Simulation summary

a free-standing (-111) film of 5 cation layers cut from monoclinic (P21/c) HfO2, with 4 H2O taken up on each face per 44 Å² cell by r2SCAN+rVV10 (remark: not checked against measurements) -> surface stress along the 6.69 Å cell edge (tensile positive) 1.19 N/m, surface stress perpendicular to the 6.69 Å cell edge (tensile positive) 1.57 N/m, absolute in-plane shear surface stress parallel to the 6.69 Å cell edge 0.04 N/m